First-principles data

Pb2CdSn3Se6 (#12)
functional: r2SCAN
ΔEf: -0.5 eV atom⁻¹

Ge3S2Se2Te2 (#156)
functional: vdW-DF3-opt1
ΔEf: -0.1 eV atom⁻¹